Computed values

bixbyite In2O3, O self-interstitial, charge -2, atom: In with 7 O at 2.14 to 2.38 Å, 2.1 Å from the defect by HSE06 ΔSCF on r²SCAN geometries (remark: such values missed their lab check, which had only other elements) -> In 3d binding energy shift with respect to the corresponding site in the pristine bulk -1.02 eV, In 3d core-level binding energy shift relative to the average over In sites in the perfect crystal -1.01 eV
amorphous indium-zinc oxide (5:1 In:Zn), O atom (bonded to 3 In at 2.07 to 2.14 Å), quenched sample no. 2, free of defects by HSE06 on r²SCAN geometries (remark: such values missed their lab check; a learned potential made the glass) -> electric quadrupole coupling constant C_Q of the O-17 nucleus 4.50 MHz
CoSi2(111) without adsorbates, its outer trilayer consisting of one Co plane between two Si planes, surface Si atom (bonded to 3 Co, and to N of the adsorbate; 0.2 Å above the adsorbate-free surface's top heavy atom) beside intact adsorbed SiH2(NHtBu)2, surface coverage 0.91 nm⁻² by r²SCAN on r²SCAN+rVV10 geometries (remark: at best metastable, as a reacted form is lower) -> ground-state QTAIM charge of Si 0.76 e, QTAIM charge of Si in the presence of the core hole, including the hole's charge -0.04 e
electron-induced cleavage of a free MoBr2(CO)3 molecule into neutral MoBr2(CO)2, the CO⁺ fragment ion and 2 outgoing electrons by ωB97M-V//ωB97X-D3(BJ) (remark: not checked against measurements; a ground state's spin is unsure) -> thermochemical onset at 0 K 15.04 eV
gaseous Ta(O)Me, name: methyloxotantalum by ωB97M-V//ωB97X-D3(BJ) (remark: spin-contaminated) -> singlet-to-triplet electronic energy change 0.15 eV
Cu at the Σ5 (210)[001] symmetric tilt grain boundary in fcc Rh, substitutional at Rh site, 6.19 solute atoms/nm² by DFT-r2SCAN -> minimum Cu-Rh internuclear distance 2.34 angstrom, Bader charge on the copper solute 0.19 e, Δδn (normal expansion, relative to clean GB) -0.18 angstrom
HfO2:(Ca,Nb) in the polar Pca2₁ phase, on 3.12% and 6.25% of cation sites respectively, zero external stress, random alloy modelled by one Hf29Nb2CaO64 SQS by DFT-r2SCAN (remark: not checked against measurements) -> one third of the trace of the optical dielectric tensor 4.80
electron attachment to an isolated Ru(OH)2 molecule with dissociation into neutral Ru(OH) and the OH⁻ anion by r²SCAN-D4//ωB97X-D3(BJ) (remark: not checked against measurements) -> thermochemical onset at 0 K 2.47 eV
ordered Ga0.125Al0.875N [Cm], Na interstitial, atomically ordered alloy by DFT-r2SCAN -> Q_Bader(Na), q = +1 0.76 e
adsorbate-free Ru(0001), band of the symmetric C-H stretch of CH2 bonded to C and S (one mode per cell) at the reacting site after the step EtSH → SEt* + H* (EtSH dissociates at a bond to H), simulation cell of 1.0 nm² by DFT-PBEsol (remark: not checked against measurements; the product may have lower forms) -> infrared band strength per cell for out-of-plane polarisation 0.0 km/mol
MgAl2O4 in non-crystalline form, reaction Mg-O + H2O → Mg-OH + H-O of one molecule with one Mg-O bond, at one 2.14 Å bond picked for a low product, with the attacked Mg bonded to 5 O, and the leaving O to 2 Al and 2 Mg at angles of 106°, 116° and 130° to the bond by PBE0-D3(BJ) on r²SCAN+rVV10 geometries (remark: a learned potential made the glass) -> calculated Eg (Γ point, unreacted cell without the molecule) 6.06 eV, calculated Eg (supercell, Γ, pre-reaction complex) 6.17 eV, calculated Γ-point band gap of the cell at the transition state 6.14 eV, calculated Γ-point band gap of the product supercell 6.08 eV
a free-standing (101) film of 5 cation layers cut from tetragonal (P42/nmc) HfO2, indexed on a 3.6 × 3.6 × 5.2 Å cell, at -3% biaxial strain, bare by r²SCAN+rVV10 (remark: not checked against measurements) -> cation interlayer distance d_1,2, counted from the surface and averaged over the two sides of the slab 2.987 angstrom, cation interlayer distance d_2,3, counted from the surface and averaged over the two sides of the slab 3.057 angstrom
aqueous-phase redox equilibrium [Fe(C3H2O4)(H2O)4]⁺ + e⁻ ⇌ [Fe(C3H2O4)(H2O)4]⁰, ligand, in any protonation state: malonate by PBE0-D3(BJ)/SMD//B3LYP-D4 with no outer waters and a literature proton hydration energy (remark: the same calculation in ωB97M-V/SMD missed its lab check; the method's mean absolute error on like measurements is 0.38 V) -> standard redox potential (vs. SHE) 0.73 V
the gas-phase dissociative ionization e⁻ + Si(iPr)F3 → Si(iPr)F2⁺ + F + 2 e⁻ by PBE0-D3(BJ)//ωB97X-D3(BJ) (remark: not checked against measurements) -> thermochemical onset at 0 K 14.20 eV
Σ33 [1-10](441) symmetric tilt boundary in RhAl (CsCl structure) by DFT-PBEsol (remark: not checked against measurements) -> W_sep 3.03 J m⁻²
OH-terminated SiO2(101) (α-cristobalite, single silanols, 4.9 OH nm⁻²), etch step (*NH)(*O)2SiF + HF(g) + HF(g) → (*NH)(*O)SiF2 + *OH + HF(g) (HF breaking the Si-O back bond, with a second HF as the proton's relay; NH in place of one of the site's O neighbours), in-plane cell area of 1.63 nm² by HSE06-D3(BJ)//r²SCAN+rVV10 with a ωB97M-V cluster correction (remark: not checked against measurements) -> coadsorption energy E_coads of both reactant molecules (negative = bound) -1.20 eV, reaction energy from separated reactants to separated products 0.21 eV, reaction energy from separated reactants to adsorbed products -0.27 eV